Formula, Space group, Theory, Result
Fe3CoB4, Pm, r2SCAN meta-GGA, principal component of the electric field gradient at the cobalt site -2.43 ×10²¹ V/m²; η of the EFG at Co 0.80; absolute value of eQV_zz/h at the cobalt nucleus 24.6 MHz; highest nuclear quadrupole resonance frequency of cobalt 4.92 MHz
Y₄AgSe₃, #65, r2SCAN meta-GGA, principal component of the electric field gradient at the silver site 7.13 ×10²¹ V/m²; η of the EFG at Ag 0.66